{"formula": "Ni₃AlSi₂", "sg": "P3̄m1", "xc": "r2SCAN", "CIELAB lightness L*": 80, "a* coordinate in CIELAB color space": -2, "CIE 1976 b* coordinate": 7, "metric chroma C*ab": 7}